DFT results

r²SCAN molecular dynamics predicts that the recoil ejection of H from the surface of Ge(100)-(2×1):H with one H per dimer Ge atom (kick 50° from the outward normal at a random open azimuth to the H atom, which has 1 H-Ge bond to the surface and is outermost, 1.28 nm² cell at 0 K, one trajectory after a recoil of 3.892 eV) has a kinetic energy of the H along the normal (at 3.66 fs) of 0.62 eV, a kinetic energy of the H along the normal (at 10.35 fs) of 0.15 eV, a kinetic energy of the H along the normal (at 21.11 fs) of 0.09 eV, a kinetic energy of the H along the normal (at 33.11 fs) of 0.08 eV and a kinetic energy of the H along the normal (at 45.91 fs) of 0.07 eV.